Computed values

Within HSE06 (partly with r²SCAN force constants) + T-matrix and Boltzmann transport, Ni on Si's site in 3C-SiC [F-43m] (charge +2, no free-carrier scattering, 1e20 defects/cm³) (remark: the same calculation in r2SCAN missed its lab check on dopants that give free carriers; from a small supercell, whose images affect the defect strongly) is found to have a mean inverse phonon lifetime at 2 THz from the defect mass difference alone of 0.086 ns⁻¹, a mean inverse phonon lifetime at 3 THz from the defect mass difference alone of 0.52 ns⁻¹, a mean inverse phonon lifetime at 4 THz from the defect mass difference alone of 2.2 ns⁻¹, a mean inverse phonon lifetime at 6 THz from the defect mass difference alone of 29 ns⁻¹, a mean inverse phonon lifetime at 8 THz from the defect mass difference alone of 110 ns⁻¹ and a mean inverse phonon lifetime at 12 THz from the defect mass difference alone of 43 ns⁻¹.